Calculated properties

r²SCAN+U run on Cs6Ni5O9(O2) [P-1] finished: bulk modulus = 24 GPa
DFT-r2SCAN run on AgSe [Pa-3] finished: bulk modulus = 52 GPa
DFT-r2SCAN run on TiHfB2 [Pmc21] finished: bulk modulus = 207 GPa
r²SCAN+rVV10 run on Sc2BeS4 [Fd-3m] finished: bulk modulus = 89 GPa
DFT-r2SCAN run on MnCmO3 [Pnma] finished: bulk modulus = 154 GPa
DFT-r2SCAN run on Mo5Sc4C9 [P-6m2] finished: bulk modulus = 264 GPa
DFT-r2SCAN run on TiN finished: bulk modulus = 298 GPa; vs experiment: bulk modulus = 318 GPa (rock-salt)
DFT-r2SCAN run on WSn4O11 [P-1] finished: bulk modulus = 167 GPa
DFT-r2SCAN run on chalcopyrite GaCuS2 [I-42d] finished: bulk modulus = 86 GPa; vs experiment: bulk modulus = 96 GPa (gallite, isothermal, static compression)
DFT-r2SCAN run on NbHgO3 [P41212] finished: bulk modulus = 99 GPa
r²SCAN+U run on MgMnTi2O6 [R3] finished: bulk modulus = 177 GPa
DFT-r2SCAN run on SnNb2Ta [Cmcm] finished: bulk modulus = 171 GPa